Relaxed structures from a DFT study of these cases:
- a regular C-C bond with added 2 H near the interface of SiO2 on the polar faces of 4H-SiC (model 4)
- a regular C-C bond near the interface of SiO2 on the polar faces of 4H-SiC (model 4)

They can include metastable forms and reference structures, such as a clean host or a free molecule. Learned potentials proposed many of the starting structures, and made any amorphous part.

A periodic cell (C92H10O62Si118), relaxed in r2SCAN:
282
Lattice="11.0972 0 0 -0.4268 11.089 0 -0.2095 -0.4619 25.8273" pbc="T T T"
C 8.884 4.114 0.639
C 10.21 9.21 0.551
C 1.645 0.388 0.703
C 9.737 1.117 0.712
C 6.711 1.91 0.679
C 0.762 3.324 0.704
C 7.175 9.958 0.68
C 4.179 10.659 0.733
C 3.768 2.568 0.822
C 5.922 4.709 0.805
C 2.947 5.526 0.772
C -0.044 6.272 0.755
C 8.045 7.025 0.784
C 5.07 7.729 0.818
C 2.181 8.554 0.756
Si 6.314 0.146 1.25
Si 0.35 1.602 1.338
Si 8.45 2.366 1.292
Si 10.594 4.562 1.336
Si 1.68 6.78 1.298
Si 9.769 7.514 1.302
Si 0.804 9.741 1.303
Si 8.918 10.454 1.254
Si 3.348 0.835 1.369
Si 2.479 3.81 1.35
Si 7.628 5.297 1.368
Si 4.645 5.999 1.357
Si 6.77 8.232 1.375
Si 5.445 3.049 1.51
Si 3.841 8.964 1.506
C 6.35 0.123 3.189
C 0.364 1.593 3.228
C 8.47 2.343 3.206
C 10.604 4.55 3.231
C 1.664 6.782 3.213
C 9.766 7.516 3.21
C 0.797 9.719 3.207
C 8.914 10.456 3.176
C 3.356 0.84 3.259
C 5.478 3.052 3.344
C 2.491 3.805 3.251
C 7.626 5.286 3.259
C 4.658 6.009 3.259
C 6.778 8.25 3.259
C 3.812 8.979 3.34
Si 9.75 1.099 3.835
Si -0.051 6.283 3.841
Si 10.185 9.232 3.84
Si 7.204 9.981 3.839
Si 1.643 0.356 3.86
Si 6.78 1.826 3.881
Si 3.76 2.566 3.907
Si 0.785 3.317 3.865
Si 8.905 4.054 3.87
Si 5.926 4.79 3.908
Si 2.934 5.533 3.861
Si 8.064 7.017 3.866
Si 5.087 7.735 3.906
Si 2.078 8.491 3.874
Si 4.231 10.721 3.888
C 1.646 0.359 5.749
C 9.751 1.099 5.737
C 2.934 5.532 5.75
C -0.055 6.274 5.736
C 10.184 9.235 5.732
C 7.203 9.981 5.738
C 6.78 1.831 5.772
C 3.777 2.569 5.782
C 0.789 3.313 5.753
C 8.908 4.047 5.76
C 5.927 4.789 5.783
C 8.057 7.011 5.754
C 5.077 7.745 5.777
C 2.074 8.493 5.755
C 4.226 10.718 5.769
Si 8.055 0.605 6.402
Si 5.072 1.346 6.413
Si 2.069 2.088 6.396
Si 10.186 2.818 6.397
Si 7.208 3.555 6.41
Si 4.212 4.296 6.396
Si 1.223 5.039 6.375
Si 9.336 5.776 6.379
Si 6.35 6.513 6.402
Si 3.36 7.256 6.385
Si 0.364 8.001 6.375
Si 8.476 8.743 6.372
Si 5.504 9.478 6.392
Si 2.509 10.22 6.379
Si 10.604 10.96 6.371
C -0.068 -0.124 8.261
C 8.051 0.61 8.305
C 5.073 1.34 8.312
C 2.075 2.094 8.286
C 10.193 2.817 8.306
C 7.211 3.556 8.31
C 4.218 4.287 8.283
C 1.227 5.038 8.263
C 9.331 5.774 8.271
C 6.338 6.51 8.285
C 3.361 7.254 8.272
C 0.362 8.001 8.269
C 8.47 8.742 8.264
C 5.506 9.475 8.286
C 2.511 10.221 8.266
Si 1.645 0.366 8.872
Si 9.754 1.092 8.938
Si 3.786 2.567 8.927
Si 0.804 3.329 8.93
Si 8.922 4.054 8.934
Si 5.919 4.783 8.918
Si 2.939 5.52 8.888
Si -0.057 6.263 8.88
Si 8.042 7.011 8.881
Si 5.066 7.753 8.907
Si 2.082 8.493 8.878
Si 10.173 9.244 8.879
Si 7.207 9.975 8.93
Si 4.222 10.692 8.916
Si 6.775 1.841 8.955
C 1.638 0.366 10.729
C 8.036 7.013 10.748
C 9.749 1.093 10.848
C 3.785 2.538 10.825
C 0.813 3.339 10.839
C 8.93 4.061 10.84
C 5.914 4.778 10.803
C 2.948 5.507 10.758
C -0.053 6.262 10.753
C 5.066 7.755 10.797
C 2.08 8.488 10.752
C 10.169 9.247 10.754
C 7.206 9.983 10.834
C 4.226 10.671 10.805
C 6.77 1.849 10.865
Si 1.664 6.75 11.338
Si 9.758 7.507 11.318
Si 0.789 9.732 11.336
Si 3.344 0.784 11.391
Si 0.375 1.6 11.414
Si 7.626 5.292 11.407
Si 4.639 6.029 11.398
Si 6.777 8.255 11.424
Si 6.342 0.116 11.481
Si 8.484 2.346 11.499
Si 5.458 3.066 11.495
Si 2.548 3.788 11.467
Si 10.636 4.577 11.502
Si 3.765 8.949 11.461
Si 8.911 10.446 11.511
C 9.751 7.505 13.133
C 3.3 0.611 13.243
C 1.672 6.746 13.172
C 0.773 9.743 13.172
C 0.374 1.612 13.273
C 7.635 5.319 13.284
C 4.633 6.043 13.271
C 6.789 8.261 13.32
C 6.321 0.129 13.386
C 8.464 2.37 13.423
C 5.389 3.145 13.431
C 2.648 3.82 13.387
C 3.744 8.895 13.431
H 3.571 1.605 13.52
C 10.673 4.602 13.512
C 8.916 10.425 13.546
Si 1.598 0.312 13.85
Si 8.12 7.041 13.815
Si 5.929 4.872 13.894
Si 2.918 5.597 13.874
Si 0 6.482 13.934
Si 5.107 7.705 13.93
Si 1.876 8.435 13.919
Si 10.319 9.082 13.94
Si 9.784 1.124 14.004
Si 6.723 1.882 14.03
Si 0.902 3.294 13.986
Si 8.888 4.128 14.034
Si 4.183 10.62 13.951
Si 7.133 9.96 14.069
C 3.951 3.268 14.177
H 3.72 2.389 14.774
H 4.115 3.955 15.003
C 0.367 8.014 15.158
O 8.439 7.013 15.431
O 1.472 0.394 15.502
O 5.809 5.019 15.53
O 2.823 5.641 15.516
O 10.057 1.236 15.637
O 0.936 2.999 15.623
O 5.374 7.569 15.56
O 4.217 10.594 15.597
O 6.94 1.922 15.654
O 8.624 4.385 15.658
O 6.766 9.895 15.703
Si 0.483 1.52 16.17
H 0.371 8.064 16.239
Si 8.485 5.788 16.499
Si 5.673 6.295 16.538
Si 5.426 10.201 16.612
Si 2.928 5.604 17.128
Si 6.692 1.854 17.243
O 7.101 6.111 17.347
O 9.834 5.781 17.379
O 4.364 6.314 17.502
O 6.158 0.379 17.56
O 5.511 2.908 17.552
O 1.483 6.201 17.573
O 0.591 1.441 17.756
O 4.877 9.19 17.782
O 3.201 4.176 17.852
O 7.977 2 18.231
Si -0.001 6.262 18.246
Si 4.454 3.477 18.628
O -0.368 7.803 18.603
Si 0.235 0.902 19.231
O 10.48 10.414 19.173
Si 4.574 9.661 19.32
O 3.914 -0.231 19.433
O 3.722 2.327 19.45
O 0.074 5.274 19.548
Si -0.026 8.988 19.648
O 5.382 4.341 19.664
O 10.116 1.827 19.787
Si 8.493 1.985 19.783
O 1.577 9.038 19.782
O 5.943 10.08 20.013
O 1.577 0.975 20.133
Si 3.197 1.008 20.174
O 4.031 8.421 20.221
O 2.279 6.502 20.25
O 7.913 3.399 20.372
Si 2.533 8.059 20.647
O 7.995 0.777 20.761
Si 6.431 3.909 20.838
Si 1.107 5.484 20.759
O 8.224 9.26 20.93
O 10.572 8.526 21.12
Si 7.067 10.366 21.094
O 1.829 4.179 21.399
O 5.801 2.612 21.566
O 3.648 1.11 21.739
O 8.586 6.75 21.729
Si 9.142 8.269 21.805
O 6.538 5.154 21.862
O 0.405 6.199 22.03
O 2.145 8.237 22.226
Si 4.577 2.18 22.508
O 6.554 10.087 22.61
Si 7.49 6.109 22.744
Si 2.454 4.387 22.901
O 3.801 3.532 22.952
Si 1.391 7.04 23.041
O 2.614 5.966 23.313
O 6.636 7.382 23.367
O 9.169 8.576 23.411
Si 6.248 8.95 23.731
O 5.209 1.547 23.868
O 8.232 5.172 23.883
O 4.64 9.031 23.943
O 7.657 2.545 24.041
O 2.969 -0.345 24.135
O 0.997 1.433 24.102
O 10.124 3.258 24.086
O 1.476 3.928 24.077
O -0.024 10.063 24.07
O 0.317 7.471 24.177
Si 10.364 8.686 24.514
Si 8.653 3.73 24.573
Si 1.472 0.004 24.674
Si 0.475 2.848 24.685
Si 6.274 2.273 24.853
Si 3.465 9.623 24.868
O 7.039 9.464 25.052
O 5.745 3.834 25.213
O 2.45 8.326 25.192
H 9.534 0.665 25.439
H 2.775 5.073 25.51
H -0.258 5.792 25.487
H 7.796 6.561 25.52
H 3.624 2.119 25.556
H 4.802 7.272 25.553

A periodic cell (C92H10O62Si118, charge -1, net moment 1 μB), relaxed in r2SCAN:
282
Lattice="11.0972 0 0 -0.4268 11.089 0 -0.2095 -0.4619 25.8273" pbc="T T T"
C 10.217 9.213 0.549
C 8.887 4.12 0.64
C 1.649 0.393 0.707
C 9.74 1.122 0.714
C 6.714 1.916 0.682
C 0.764 3.329 0.707
C 7.179 9.961 0.684
C 4.184 10.665 0.738
C 3.771 2.574 0.825
C 5.923 4.715 0.805
C 2.949 5.533 0.773
C -0.041 6.279 0.756
C 8.048 7.031 0.785
C 5.074 7.736 0.822
C 2.186 8.56 0.762
Si 6.318 0.151 1.256
Si 0.354 1.607 1.344
Si 8.453 2.371 1.296
Si 10.596 4.569 1.34
Si 1.683 6.787 1.304
Si 9.772 7.52 1.307
Si 0.807 9.747 1.31
Si 8.923 10.458 1.257
Si 3.352 0.841 1.376
Si 2.482 3.817 1.355
Si 7.629 5.304 1.37
Si 4.647 6.006 1.361
Si 6.774 8.237 1.383
Si 5.447 3.056 1.514
Si 3.845 8.971 1.514
C 6.354 0.129 3.193
C 0.367 1.6 3.23
C 8.474 2.35 3.207
C 10.606 4.559 3.232
C 1.666 6.792 3.216
C 9.768 7.526 3.213
C 0.799 9.727 3.211
C 8.917 10.462 3.178
C 3.359 0.848 3.263
C 5.48 3.06 3.345
C 2.494 3.814 3.252
C 7.627 5.295 3.257
C 4.659 6.018 3.26
C 6.78 8.257 3.263
C 3.814 8.988 3.345
Si 9.754 1.104 3.841
Si -0.049 6.293 3.848
Si 7.207 9.986 3.849
Si 1.646 0.364 3.869
Si 6.783 1.833 3.887
Si 3.762 2.575 3.913
Si 0.787 3.326 3.871
Si 8.906 4.064 3.873
Si 5.927 4.799 3.911
Si 2.935 5.544 3.867
Si 8.066 7.026 3.874
Si 5.089 7.744 3.916
Si 2.079 8.501 3.884
Si 10.189 9.24 3.852
Si 4.233 10.728 3.898
C 9.756 1.103 5.736
C 2.933 5.546 5.75
C -0.054 6.287 5.737
C 10.189 9.246 5.741
C 7.206 9.986 5.743
C 1.65 0.368 5.753
C 6.784 1.838 5.771
C 3.778 2.581 5.783
C 0.789 3.322 5.753
C 8.906 4.059 5.755
C 5.926 4.8 5.781
C 8.06 7.021 5.758
C 5.079 7.755 5.782
C 2.074 8.507 5.76
C 4.227 10.727 5.775
Si 8.06 0.611 6.406
Si 5.073 1.357 6.42
Si 2.07 2.095 6.404
Si 10.18 2.825 6.393
Si 7.206 3.565 6.411
Si 4.21 4.311 6.4
Si 1.221 5.052 6.378
Si 9.339 5.785 6.388
Si 6.352 6.522 6.41
Si 3.36 7.273 6.394
Si 0.368 8.012 6.392
Si 8.483 8.751 6.388
Si 5.505 9.489 6.408
Si 2.511 10.232 6.399
Si 10.613 10.969 6.39
C -0.051 -0.111 8.282
C 8.058 0.611 8.3
C 5.075 1.356 8.309
C 2.074 2.105 8.288
C 10.175 2.823 8.285
C 7.204 3.565 8.302
C 4.209 4.309 8.279
C 1.22 5.051 8.257
C 9.335 5.783 8.276
C 6.341 6.519 8.286
C 3.358 7.278 8.271
C 0.369 8.014 8.281
C 8.483 8.749 8.278
C 5.505 9.489 8.3
C 2.515 10.237 8.285
Si 1.664 0.382 8.921
Si 9.759 1.099 8.944
Si 6.783 1.843 8.949
Si 3.787 2.588 8.922
Si 0.778 3.334 8.907
Si 8.911 4.063 8.932
Si 5.912 4.791 8.922
Si 2.928 5.551 8.887
Si -0.051 6.276 8.902
Si 8.045 7.015 8.895
Si 5.065 7.76 8.918
Si 2.083 8.512 8.914
Si 10.19 9.257 8.912
Si 7.213 9.978 8.939
Si 4.221 10.717 8.945
C 2.924 5.549 10.742
C 1.678 0.397 10.795
C 9.758 1.095 10.845
C 6.789 1.84 10.84
C 3.788 2.587 10.809
C 0.765 3.341 10.778
C 8.904 4.067 10.828
C 5.9 4.775 10.804
C -0.048 6.281 10.774
C 8.036 7.01 10.755
C 5.065 7.753 10.793
C 2.091 8.523 10.782
C 10.201 9.265 10.784
C 7.22 9.976 10.831
C 4.229 10.714 10.83
Si 9.758 7.523 11.335
Si 0.38 1.617 11.425
Si 2.494 3.817 11.368
Si 7.596 5.288 11.421
Si 4.615 6.026 11.399
Si 1.662 6.81 11.407
Si 6.776 8.249 11.427
Si 0.825 9.763 11.428
Si 6.367 0.11 11.485
Si 3.393 0.875 11.47
Si 8.496 2.345 11.492
Si 5.479 3.045 11.479
Si 10.591 4.592 11.495
Si 3.792 8.978 11.49
Si 8.922 10.449 11.522
H 1.432 4.811 12.709
C 2.163 4.115 13.143
C 9.725 7.539 13.135
C 0.382 1.639 13.286
C 7.526 5.276 13.298
C 4.59 6.013 13.271
C 1.661 6.857 13.268
C 6.794 8.236 13.312
C 0.843 9.849 13.277
C 6.393 0.11 13.384
C 3.501 0.918 13.385
C 8.524 2.356 13.412
C 5.443 2.943 13.4
C 3.826 8.949 13.37
C 10.524 4.651 13.509
C 8.923 10.429 13.525
Si 8.093 7.013 13.814
Si 1.722 0.449 13.906
Si 5.794 4.749 13.913
Si 2.882 5.63 13.897
Si 5.101 7.705 13.903
Si 4.247 10.64 13.946
Si 9.818 1.099 13.998
Si 6.84 1.826 14.005
Si 0.707 3.35 13.981
Si 8.809 4.132 14.026
Si -0.049 6.549 13.991
Si 10.322 9.122 13.978
C 4.164 2.216 14.064
Si 7.166 9.924 14.052
H 3.396 2.956 14.236
Si 1.889 8.509 14.16
H 4.458 1.92 15.076
C 0.174 8.024 15.224
O 8.372 6.962 15.434
O 5.633 4.894 15.544
O 2.83 5.419 15.517
O 5.362 7.505 15.535
O 1.571 0.552 15.556
O 10.082 1.184 15.639
O 7 1.885 15.645
O 0.815 3.09 15.622
O 4.293 10.578 15.597
O 8.554 4.337 15.663
O 6.821 9.837 15.693
Si 0.476 1.584 16.183
H 0.213 8.104 16.299
Si 8.419 5.74 16.493
Si 5.59 6.218 16.505
Si 5.489 10.158 16.601
Si 2.891 5.505 17.117
Si 6.745 1.811 17.23
O 7.014 6.024 17.317
O 9.746 5.739 17.414
O 1.428 6.092 17.535
O 4.289 6.286 17.484
O 6.26 0.321 17.565
O 5.536 2.828 17.567
O 0.559 1.506 17.778
O 4.919 9.153 17.77
O 3.204 4.11 17.892
O 8.022 1.999 18.232
Si -0.046 6.207 18.22
Si 4.481 3.423 18.628
O -0.372 7.757 18.595
O 10.503 10.393 19.131
Si 0.246 0.887 19.226
Si 4.59 9.609 19.299
O 3.935 -0.277 19.43
O 3.766 2.283 19.483
O 0.037 5.239 19.545
Si -0.02 8.959 19.611
O 5.406 4.306 19.654
O 1.583 9.005 19.744
O 10.126 1.777 19.841
Si 8.507 1.966 19.789
O 5.944 10.014 20.03
O 1.599 0.935 20.12
Si 3.219 0.959 20.174
O 2.254 6.465 20.227
O 4.031 8.363 20.186
O 7.931 3.378 20.392
Si 2.53 8.021 20.609
Si 1.079 5.456 20.742
O 7.962 0.765 20.751
Si 6.445 3.891 20.838
O 8.246 9.27 20.935
O -0.514 8.518 21.096
Si 7.066 10.349 21.093
O 1.8 4.154 21.394
O 5.808 2.606 21.584
O 3.668 1.063 21.744
O 8.588 6.752 21.723
Si 9.16 8.266 21.796
O 6.547 5.146 21.855
O 0.392 6.183 22.02
O 2.148 8.214 22.192
Si 4.576 2.157 22.505
O 6.564 10.078 22.616
Si 7.495 6.105 22.737
O 3.778 3.5 22.937
Si 2.44 4.37 22.887
Si 1.39 7.027 23.015
O 2.614 5.951 23.286
O 6.639 7.376 23.366
O 9.189 8.569 23.404
Si 6.253 8.943 23.735
O 5.207 1.543 23.876
O 8.238 5.172 23.879
O 4.644 9.031 23.948
O 7.655 2.548 24.044
O 2.974 -0.344 24.139
O 1.003 1.436 24.106
O 10.122 3.25 24.089
O 1.469 3.933 24.079
O -0.015 10.065 24.071
O 0.336 7.472 24.163
Si 10.379 8.683 24.511
Si 8.654 3.73 24.575
Si 1.478 0.007 24.68
Si 0.475 2.848 24.69
Si 6.272 2.276 24.856
Si 3.471 9.626 24.875
O 7.045 9.454 25.056
O 5.742 3.837 25.212
O 2.456 8.331 25.198
H 9.538 0.67 25.442
H 2.775 5.081 25.51
H -0.253 5.8 25.489
H 7.799 6.571 25.521
H 3.625 2.124 25.558
H 4.807 7.28 25.557

A periodic cell (C92H10O62Si118, charge -1, net moment 1 μB), relaxed in r2SCAN:
282
Lattice="11.0972 0 0 -0.4268 11.089 0 -0.2095 -0.4619 25.8273" pbc="T T T"
C 8.884 4.117 0.639
C 10.212 9.211 0.55
C 1.645 0.389 0.705
C 9.737 1.119 0.714
C 6.71 1.913 0.68
C 0.761 3.326 0.705
C 7.176 9.957 0.691
C 4.18 10.663 0.735
C 3.768 2.571 0.823
C 5.92 4.711 0.803
C 2.946 5.53 0.772
C -0.044 6.275 0.757
C 8.045 7.029 0.784
C 5.071 7.734 0.821
C 2.183 8.558 0.759
Si 6.315 0.148 1.256
Si 0.35 1.604 1.343
Si 8.449 2.368 1.296
Si 10.593 4.565 1.339
Si 1.68 6.785 1.303
Si 9.769 7.517 1.307
Si 0.804 9.744 1.308
Si 8.92 10.455 1.26
Si 3.348 0.839 1.374
Si 2.479 3.814 1.354
Si 7.626 5.301 1.368
Si 4.644 6.003 1.36
Si 6.77 8.233 1.386
Si 5.444 3.053 1.513
Si 3.842 8.969 1.511
C 6.349 0.127 3.192
C 0.365 1.597 3.229
C 8.47 2.347 3.207
C 10.603 4.556 3.231
C 1.664 6.79 3.215
C 9.766 7.524 3.211
C 0.796 9.725 3.21
C 8.913 10.46 3.18
C 3.355 0.846 3.261
C 5.477 3.058 3.344
C 2.491 3.812 3.25
C 7.625 5.293 3.255
C 4.656 6.017 3.259
C 6.777 8.254 3.263
C 3.811 8.987 3.342
Si 9.751 1.103 3.841
Si -0.052 6.29 3.845
Si 10.185 9.239 3.849
Si 7.202 9.985 3.848
Si 1.644 0.363 3.868
Si 6.779 1.832 3.888
Si 3.76 2.573 3.913
Si 0.784 3.323 3.87
Si 8.903 4.06 3.871
Si 5.925 4.797 3.911
Si 2.933 5.541 3.865
Si 8.063 7.023 3.871
Si 5.086 7.743 3.914
Si 2.077 8.499 3.882
Si 4.229 10.727 3.897
C 9.754 1.103 5.736
C 2.931 5.543 5.747
C -0.058 6.284 5.733
C 10.185 9.246 5.738
C 7.199 9.986 5.741
C 1.648 0.368 5.753
C 6.778 1.837 5.772
C 3.775 2.578 5.782
C 0.787 3.32 5.752
C 8.905 4.056 5.753
C 5.925 4.8 5.78
C 8.057 7.021 5.752
C 5.075 7.758 5.78
C 2.072 8.505 5.759
C 4.223 10.728 5.775
Si 8.057 0.61 6.404
Si 5.067 1.355 6.427
Si 2.069 2.096 6.407
Si 10.18 2.825 6.396
Si 7.205 3.563 6.412
Si 4.21 4.306 6.399
Si 1.219 5.048 6.375
Si 9.333 5.783 6.383
Si 6.349 6.526 6.405
Si 3.359 7.269 6.389
Si 0.364 8.009 6.383
Si 8.476 8.752 6.381
Si 5.499 9.492 6.412
Si 2.509 10.233 6.398
Si 10.612 10.97 6.387
C -0.05 -0.11 8.279
C 8.057 0.61 8.292
C 5.067 1.353 8.32
C 2.075 2.108 8.291
C 10.178 2.824 8.291
C 7.204 3.563 8.3
C 4.213 4.302 8.275
C 1.219 5.048 8.254
C 9.326 5.782 8.268
C 6.338 6.53 8.277
C 3.359 7.271 8.267
C 0.363 8.011 8.27
C 8.473 8.753 8.268
C 5.495 9.497 8.31
C 2.512 10.237 8.285
Si 1.666 0.388 8.92
Si 9.755 1.098 8.941
Si 3.786 2.588 8.949
Si 0.783 3.335 8.917
Si 8.909 4.061 8.936
Si 5.916 4.801 8.912
Si 2.932 5.536 8.877
Si -0.061 6.272 8.883
Si 8.041 7.02 8.888
Si 5.062 7.766 8.919
Si 2.082 8.505 8.889
Si 10.179 9.256 8.889
Si 7.208 9.984 8.941
Si 6.781 1.838 8.95
Si 4.209 10.722 8.968
C 2.93 5.535 10.73
C 8.037 7.022 10.748
C 1.682 0.401 10.796
C 9.754 1.094 10.838
C 6.786 1.827 10.822
C 3.794 2.6 10.838
C 0.773 3.344 10.8
C 8.909 4.068 10.833
C 5.912 4.805 10.769
C -0.059 6.273 10.751
C 5.058 7.767 10.803
C 2.08 8.503 10.756
C 10.183 9.261 10.757
C 7.21 9.982 10.838
C 4.204 10.716 10.88
Si 1.658 6.764 11.342
Si 9.756 7.519 11.321
Si 0.806 9.754 11.35
Si 0.371 1.608 11.421
Si 2.491 3.827 11.411
Si 7.605 5.3 11.423
Si 4.628 6.022 11.388
Si 6.777 8.255 11.429
Si 6.353 0.122 11.501
Si 3.384 0.907 11.547
Si 8.481 2.344 11.496
Si 5.528 3.082 11.501
Si 10.609 4.585 11.493
Si 3.761 8.966 11.481
Si 8.916 10.45 11.511
C 9.753 7.518 13.133
C 1.67 6.748 13.177
C 0.794 9.744 13.179
C 0.375 1.596 13.278
C 5.729 3.12 13.267
C 2.393 3.895 13.268
C 7.612 5.348 13.298
C 4.61 6.001 13.256
C 6.786 8.247 13.32
C 6.352 0.11 13.407
C 8.545 2.341 13.404
C 3.745 8.884 13.428
C 3.338 0.747 13.507
C 10.603 4.62 13.498
C 8.931 10.412 13.536
H 3.165 3.221 13.643
Si 8.122 7.037 13.821
Si 1.581 0.301 13.889
Si 5.886 4.772 13.869
Si 2.902 5.547 13.857
Si -0.009 6.481 13.924
Si 5.102 7.664 13.916
Si 1.885 8.427 13.923
Si 10.331 9.083 13.936
Si 9.795 1.106 13.994
Si 6.808 1.887 13.981
Si 0.786 3.309 13.966
Si 8.846 4.128 14.005
Si 4.222 10.595 14.002
Si 7.156 9.936 14.066
C 3.671 1.658 14.645
H 4.404 2.444 14.559
C 0.368 8.009 15.159
O 8.455 7.005 15.441
O 1.328 0.317 15.532
O 5.689 4.909 15.512
O 2.819 5.498 15.497
O 5.378 7.505 15.545
O 9.988 1.226 15.644
H 3.284 1.406 15.62
O 6.994 1.905 15.631
O 0.855 2.99 15.607
O 8.608 4.36 15.643
O 4.277 10.376 15.635
O 6.855 9.835 15.716
Si 0.406 1.514 16.167
H 0.359 8.062 16.24
Si 8.465 5.757 16.478
Si 5.628 6.2 16.495
Si 5.517 10.104 16.63
Si 2.916 5.506 17.099
Si 6.734 1.808 17.206
O 7.06 6.034 17.301
O 9.795 5.749 17.398
O 6.21 0.326 17.534
O 1.466 6.106 17.55
O 4.327 6.256 17.477
O 5.548 2.843 17.568
O 0.559 1.459 17.757
O 4.995 9.116 17.836
O 3.205 4.099 17.859
O 8.006 1.956 18.229
Si -0.012 6.218 18.223
Si 4.48 3.426 18.616
O -0.337 7.774 18.575
Si 0.243 0.885 19.224
O 10.494 10.392 19.155
Si 4.603 9.623 19.332
O 3.922 -0.279 19.399
O 3.762 2.284 19.466
O 0.054 5.258 19.552
Si -0.015 8.961 19.621
O 5.389 4.313 19.655
O 10.132 1.8 19.816
Si 8.508 1.966 19.779
O 1.586 9.02 19.78
O 1.598 0.943 20.112
O 5.922 10.098 20.081
Si 3.219 0.959 20.158
O 2.267 6.483 20.248
O 4.04 8.391 20.237
O 7.922 3.382 20.365
Si 2.536 8.037 20.643
O 8.012 0.774 20.782
Si 6.438 3.889 20.826
Si 1.092 5.468 20.753
O 8.223 9.254 20.936
O 10.568 8.497 21.089
Si 7.08 10.371 21.122
O 1.811 4.16 21.393
O 5.813 2.595 21.569
O 3.675 1.056 21.727
O 8.581 6.739 21.722
Si 9.147 8.254 21.794
O 6.541 5.136 21.855
O 0.399 6.182 22.034
O 2.144 8.218 22.224
Si 4.582 2.149 22.492
O 6.587 10.092 22.645
Si 7.485 6.098 22.736
O 3.788 3.495 22.927
Si 2.449 4.364 22.888
Si 1.392 7.021 23.037
O 2.618 5.945 23.299
O 6.633 7.375 23.36
O 9.186 8.559 23.402
Si 6.255 8.942 23.741
O 5.211 1.538 23.867
O 8.229 5.169 23.882
O 4.646 9.037 23.945
O 7.655 2.544 24.044
O 2.97 -0.344 24.138
O 0.986 1.426 24.104
O 10.123 3.259 24.087
O 1.48 3.915 24.075
O -0.015 10.052 24.069
O 0.329 7.46 24.179
Si 10.373 8.676 24.513
Si 8.651 3.728 24.575
Si 1.472 0.001 24.678
Si 0.473 2.843 24.688
Si 6.27 2.272 24.853
Si 3.469 9.626 24.872
O 7.049 9.437 25.066
O 5.738 3.833 25.209
O 2.455 8.328 25.194
H 9.534 0.665 25.442
H 2.772 5.077 25.509
H -0.258 5.795 25.489
H 7.794 6.571 25.521
H 3.623 2.121 25.556
H 4.805 7.278 25.556
